Computed values

According to G0W0@ωB97X-D3(BJ)//ωB97X-D3(BJ), gaseous PBr (name: phosphorus monobromide) (remark: not checked against measurements) has a vertical ionization energy from occupied level 7 (counted from the HOMO, degenerate levels as one) of 19.1 eV and a vertical ionization energy from occupied level 8 (counted from the HOMO, degenerate levels as one) of 25.2 eV.